DFT results

crystal & space group & functional & formation energy per atom [eV atom⁻¹] \\
\hline
copper scandium sulfide CuScS$_{2}$ & No. 12 & r²SCAN & -1.49 \\
CaAu4ZnGa2 & R-3m & r²SCAN & -0.39 \\
yttrium iron boride YFe$_{2}$B$_{6}$ & No. 71 & r²SCAN & -0.45 \\
cesium dysprosium erbium selenide Cs$_{2}$DyErSe$_{4}$ & No. 164 & r2SCAN+rVV10 & -2.04 \\
intermetallic Mg$_{8}$In$_{5}$Sn & No. 82 & r²SCAN & -0.05 \\
strontium lead cadmium chloride Sr$_{2}$PbCdCl$_{8}$ & No. 10 & r2SCAN+rVV10 & -2.12 \\
PbCrTcO6 & P312 & r²SCAN & -1.68 \\
potassium cadmium indium bromide KCdInBr$_{6}$ & No. 163 & r2SCAN+rVV10 & -1.23 \\